- 4H-SiC, substitutional copper on the silicon site, 4H polytype, charge 0, spin 3/2, on the hexagonal site of Si, about C3v symmetry, nucleus: C with 3 Si at 1.86 Å and 1 Cu at 2.02 Å, 2.02 Å from the atom with the most spin: HSE06 hybrid DFT isotropic ¹³C hyperfine coupling constant 22.8 MHz, dipolar part of the ¹³C hyperfine interaction, (A∥ − A_iso)/2 11.4 MHz, spin-up minus spin-down electron count in the atom's Voronoi cell 0.399 electrons, site-projected net spin of s character (PAW sphere) 0.017 electrons, l = 1 component of the spin population in the atom's PAW sphere 0.212 electrons